Crystal; Symmetry; Functional; Result
Ag₆Cu₃Al₂In; C2/m, #12; r2SCAN; "average distance d_avg from Al to the 12 nearest atoms 2.799 Å; average distance d_avg from In to the 12 nearest atoms 2.845 Å"
TiAl3Cu12; Fmm2; r2SCAN; average distance d_avg from Al to the 12 nearest atoms 2.580 Å
Mg₂In₄AlZnSn₄; I222, #23; r2SCAN; average distance d_avg from Al to the 12 nearest atoms 3.120 Å
Ca₆La₃AlGa₂N₃; C2/m, #12; PBEsol; "average distance d_avg from Al to the 12 nearest atoms 3.456 Å; average distance d_avg from Ga to the 12 nearest atoms 3.449 Å"